First-principles data

The (100) surface of IrAu2Zn5 in I4/mmm (10.0 Å film) was studied in SOGGA (remark: doubtful: the cells may differ in a second way, such as a distortion that only some of them made, so their differences needn't come from the stated change), where its workfunction equals 4.60 eV.
Within r²SCAN, ordered Sn0.2Ge0.8S0.8Te0.2 in R3m (remark: doubtful: it includes the strain energy of another functional's geometry) is found to have a heat of formation of -0.14 eV per atom.